Calculated properties

SrPtAuGa2 [P4/nmm, #129] | r2SCAN | interband imaginary permittivity ε″ at 3 eV: 5.2 | interband imaginary permittivity ε″ at 5 eV: 5.0